DFT results

| crystal | symmetry | system | theory | remark | local magnetic moment on the Rh atom in charge state 0, within its PAW sphere [μB] | local magnetic moment on the Rh atom in charge state -1, within its PAW sphere [μB] |
|---|---|---|---|---|---|---|
| MgZnSe2 | P-4m2 | Rh_Mg, chemically ordered alloy | r2SCAN+rVV10 | the spin is unsure | 1.90 | 1.45 |